Simulation summary

Crystal & Symmetry & Method & Surface energy of the lowest termination of the easiest face [J/m²] & Work function of the lowest termination of the easiest face [eV] \\
\hline
Y4In2O & P21/m & r²SCAN & 0.82 & 3.48 \\
tetragonal ThGeTe & I4/mmm, No. 139 & r2SCAN+rVV10 & 0.43 & 4.94 \\